{"formula": "zinc-blende CdTe", "sg": "F-43m", "case": "-1.5% biaxial strain in the (110) plane", "xc": "PET-OMAD-S (machine-learned potential)", "energy difference ΔE with respect to the unstrained lattice [meV atom⁻¹]": 3.060, "mean in-plane stress (negative in compression) [GPa]": -0.963}
{"formula": "tetragonal GaAl₂N₃", "sg": "I4/mmm, tetragonal", "case": "-1.5% biaxial strain in the (100) plane", "xc": "CHGNet 0.3.0 (machine-learned potential)", "energy difference ΔE with respect to the unstrained lattice [meV atom⁻¹]": 6.063, "mean in-plane stress (negative in compression) [GPa]": -6.946}
{"formula": "rutile SnO₂", "sg": "P4₂/mnm, tetragonal", "case": "-2% biaxial strain in the (001) plane", "xc": "AM05+SOC", "energy difference ΔE with respect to the unstrained lattice [meV atom⁻¹]": 9.629, "mean in-plane stress (negative in compression) [GPa]": -6.167}
{"formula": "zinc-blende SiGe", "sg": "F-43m", "case": "-1.5% biaxial strain in the (001) plane", "xc": "CHGNet 0.3.0 (machine-learned potential)", "energy difference ΔE with respect to the unstrained lattice [meV atom⁻¹]": 1.037, "mean in-plane stress (negative in compression) [GPa]": -0.518}
{"formula": "antifluorite Rb2S", "sg": "Fm-3m", "case": "-1.6% biaxial strain in the (001) plane", "xc": "MS2", "energy difference ΔE with respect to the unstrained lattice [meV atom⁻¹]": 2.842, "mean in-plane stress (negative in compression) [GPa]": -0.564}
{"formula": "rhombohedral SrHgO₂", "sg": "R3̄m, rhombohedral", "case": "+1.5% biaxial strain in the (0001) plane, other dimensions held", "xc": "r²SCAN", "energy difference ΔE with respect to the unstrained lattice [meV atom⁻¹]": 2.653, "mean in-plane stress (negative in compression) [GPa]": 1.591}
{"formula": "BN", "sg": "P-6m2", "case": "-3% biaxial strain in the (0001) plane", "xc": "LDA", "energy difference ΔE with respect to the unstrained lattice [meV atom⁻¹]": 61.66, "mean in-plane stress (negative in compression) [GPa]": -40.40}
{"formula": "trigonal BaAlGeH", "sg": "P3m1, trigonal", "case": "-1% biaxial strain in the (0001) plane", "xc": "BLYP", "energy difference ΔE with respect to the unstrained lattice [meV atom⁻¹]": 1.663, "mean in-plane stress (negative in compression) [GPa]": -1.221}
{"formula": "Au", "sg": "Fm-3m", "case": "+2% biaxial strain in the (001) plane", "xc": "EAM (force field)", "energy difference ΔE with respect to the unstrained lattice [meV atom⁻¹]": 2.327, "mean in-plane stress (negative in compression) [GPa]": 1.000}
{"formula": "rock-salt BaS", "sg": "Fm-3m", "case": "-1.5% biaxial strain in the (111) plane", "xc": "PET-OMat-S+D3(BJ) (machine-learned potential)", "energy difference ΔE with respect to the unstrained lattice [meV atom⁻¹]": 3.130, "mean in-plane stress (negative in compression) [GPa]": -1.050}
{"formula": "tetragonal K₂PdBr₄", "sg": "P4/mmm, tetragonal", "case": "+2% uniaxial strain along [001]", "xc": "GGA-PBEsol", "energy difference ΔE with respect to the unstrained lattice [meV atom⁻¹]": 0.642, "axial stress under uniaxial loading (tensile positive) [GPa]": 0.345}
{"formula": "rhombohedral MgZnSe₂", "sg": "R3̄m, rhombohedral", "case": "-1.2% uniaxial strain along [0001]", "xc": "GGA-PBE", "energy difference ΔE with respect to the unstrained lattice [meV atom⁻¹]": 0.987, "axial stress under uniaxial loading (tensile positive) [GPa]": -1.270}